DFT results

Within r2SCAN, Ca$_2$Ag$_3$GaSn$_4$ (#115) is found to have an interband imaginary permittivity ε″ at 0.5 eV of 32, an interband imaginary permittivity ε″ at 0.75 eV of 22, an interband imaginary permittivity ε″ at 1 eV of 22, an interband imaginary permittivity ε″ at 1.25 eV of 19, an interband imaginary permittivity ε″ at 1.5 eV of 24 and an interband imaginary permittivity ε″ at 2 eV of 21.
SrPdSi (P21/c) was studied in r2SCAN, where its interband imaginary permittivity ε″ at 0.5 eV equals 29, its interband imaginary permittivity ε″ at 0.75 eV equals 35, its interband imaginary permittivity ε″ at 1 eV equals 30, its interband imaginary permittivity ε″ at 1.25 eV equals 26, its interband imaginary permittivity ε″ at 1.5 eV equals 21 and its interband imaginary permittivity ε″ at 2 eV equals 15.